Relaxed structures from a DFT study of the aqueous equilibrium [Ru(C3H4N2)2(H2O)4]³⁺ + C3H4N2 ⇌ [Ru(C3H4N2)3(H2O)3]³⁺ + H2O; ligand, in any protonation state: imidazole

They can include metastable forms and fragments. Learned potentials proposed many of the starting structures.

A dissolved species (9 C, 18 H, 6 N, 3 O and 1 Ru atoms, charge +3, doublet), relaxed in B3LYP-D4 in a continuum of water:
37
pbc="F F F"
Ru -0.343 -0.494 -0.787
C 3.538 -0.181 0.853
C 2.192 0.05 0.912
N 1.608 -0.465 -0.236
C 2.591 -1 -0.97
N 3.76 -0.84 -0.338
H 4.343 0.06 1.542
H 1.618 0.529 1.696
H 2.48 -1.496 -1.931
C -2.063 -0.639 3.046
C -1.973 -0.132 1.779
N -0.913 -0.753 1.135
C -0.377 -1.621 1.999
N -1.05 -1.569 3.156
H -2.744 -0.425 3.865
H -2.584 0.622 1.29
H 0.469 -2.275 1.807
C -0.585 3.62 0.139
C -0.294 2.331 0.486
N -0.544 1.515 -0.607
C -0.981 2.305 -1.595
N -1.013 3.574 -1.171
H -0.53 4.549 0.7
H 0.053 1.944 1.437
H -1.271 1.988 -2.593
O 0.164 -0.302 -2.85
O -0.256 -2.595 -1.035
O -2.346 -0.575 -1.478
H 4.662 -1.158 -0.689
H -0.84 -2.132 3.979
H -1.306 4.371 -1.735
H -0.593 -0.109 -3.431
H 0.61 -1.068 -3.251
H 0.403 -3.09 -0.519
H -0.174 -2.905 -1.954
H -2.665 -1.462 -1.72
H -3.045 -0.172 -0.935

A dissolved species (9 C, 18 H, 6 N, 3 O and 1 Ru atoms, charge +3, doublet), relaxed in B3LYP-D4 in a continuum of water:
37
pbc="F F F"
Ru -0.647 0.213 -0.719
C 0.485 -3.538 0.865
C 0.574 -2.174 0.84
N -0.289 -1.695 -0.134
C -0.885 -2.757 -0.687
N -0.438 -3.876 -0.102
H 0.99 -4.284 1.472
H 1.201 -1.522 1.436
H -1.621 -2.736 -1.486
C -0.603 1.472 3.318
C -0.007 0.871 2.243
N -0.893 0.901 1.177
C -2.002 1.514 1.605
N -1.852 1.864 2.889
H -0.251 1.654 4.329
H 0.987 0.446 2.166
H -2.897 1.708 1.021
C 3.535 0.494 -0.931
C 2.358 -0.184 -1.091
N 1.324 0.632 -0.655
C 1.87 1.782 -0.243
N 3.198 1.721 -0.398
H 4.563 0.218 -1.145
H 2.18 -1.181 -1.481
H 1.336 2.639 0.158
O -2.722 -0.193 -0.903
O -1.153 2.161 -1.403
O -0.504 -0.453 -2.729
H -1.019 2.318 -2.354
H 0.28 -0.959 -3.001
H -3.281 0.596 -1.019
H -0.739 -4.82 -0.341
H -2.557 2.342 3.45
H 3.848 2.47 -0.159
H -2.962 -0.795 -1.629
H -0.764 2.926 -0.946
H -0.645 0.223 -3.413

A dissolved species (9 C, 18 H, 6 N, 3 O and 1 Ru atoms, charge +3, doublet), relaxed in B3LYP-D4 in a continuum of water:
37
pbc="F F F"
Ru -0.59 0.131 -0.729
C 0.957 -3.656 0.153
C 1.036 -2.416 -0.415
N -0.113 -1.71 -0.081
C -0.871 -2.517 0.671
N -0.246 -3.689 0.829
H 1.635 -4.504 0.136
H 1.817 -1.988 -1.035
H -1.844 -2.281 1.09
C -1.995 1.374 3.03
C -2.03 0.539 1.948
N -0.992 0.888 1.095
C -0.353 1.924 1.651
N -0.937 2.233 2.814
H -2.619 1.433 3.917
H -2.717 -0.27 1.723
H 0.498 2.455 1.236
C 3.451 1.011 0.136
C 2.235 0.456 0.438
N 1.365 0.715 -0.61
C 2.041 1.41 -1.523
N 3.302 1.601 -1.098
H 4.389 1.035 0.683
H 1.928 -0.099 1.318
H 1.651 1.773 -2.471
O -2.636 -0.492 -0.861
O -1.132 2.001 -1.534
O -0.265 -0.587 -2.688
H -2.084 2.166 -1.644
H 0.204 -0.018 -3.323
H -3.284 0.229 -0.944
H -0.611 -4.476 1.365
H -0.64 2.987 3.434
H 4.022 2.105 -1.613
H -2.833 -1.108 -1.586
H -0.701 2.29 -2.357
H -1.038 -0.945 -3.157

A dissolved species with 12 outer waters (9 C, 42 H, 6 N, 15 O and 1 Ru atoms, charge +3, doublet), relaxed in B3LYP-D4 in a continuum of water:
73
pbc="F F F"
Ru -0.118 -1.045 0.58
C 0.3 -5.09 1.64
C 0.594 -3.997 0.874
N -0.134 -2.918 1.354
C -0.852 -3.354 2.391
N -0.609 -4.658 2.585
H 0.649 -6.118 1.601
H 1.263 -3.905 0.025
H -1.534 -2.765 2.996
C -0.855 0.805 4.303
C -1.221 -0.012 3.267
N -0.152 -0.112 2.392
C 0.833 0.639 2.894
N 0.438 1.201 4.045
H -1.396 1.133 5.187
H -2.163 -0.519 3.085
H 1.811 0.79 2.447
C 4.082 -1.44 0.941
C 2.81 -1.578 1.434
N 1.925 -1.078 0.495
C 2.648 -0.65 -0.537
N 3.954 -0.855 -0.297
H 5.048 -1.707 1.36
H 2.472 -1.993 2.38
H 2.255 -0.205 -1.447
O -2.224 -1.068 0.597
O -0.056 0.869 -0.233
O -0.142 -1.938 -1.325
H -0.518 1.569 0.299
H 0.225 -1.443 -2.119
H -2.69 -0.186 0.561
H -1.033 -5.229 3.315
H 1.018 1.827 4.638
H 4.703 -0.62 -0.976
H -2.578 -1.618 -0.147
H -0.304 1.036 -1.194
H -1.047 -2.253 -1.569
O 0.628 -0.674 -3.498
H 1.57 -0.462 -3.67
H 0.178 0.187 -3.332
O -3.441 1.282 0.419
H -2.769 1.933 0.745
H -4.239 1.419 0.952
O 5.604 -0.228 -2.48
H 4.851 -0.126 -3.106
H 6.047 0.635 -2.476
O -0.25 4.176 -2.761
H 0.683 4.394 -2.909
H -0.462 4.551 -1.876
O 3.341 -0.06 -4.14
H 3.292 0.849 -4.479
H 3.522 -0.598 -4.928
O -2.756 -2.596 -1.556
H -3.065 -3.511 -1.473
H -3.308 -2.174 -2.259
O -3.456 1.295 -2.381
H -3.539 1.267 -1.402
H -3.763 0.421 -2.705
O -1.332 2.801 1.135
H -1.115 2.897 2.075
H -1.196 3.688 0.719
O -0.779 1.497 -2.669
H -0.572 2.461 -2.744
H -1.771 1.426 -2.628
O -4.204 -1.222 -3.414
H -5.156 -1.41 -3.44
H -3.902 -1.329 -4.331
O 1.933 2.91 5.715
H 2.256 3.716 5.282
H 2.727 2.507 6.102
O -0.95 5.144 -0.222
H -1.744 5.702 -0.264
H -0.265 5.718 0.159
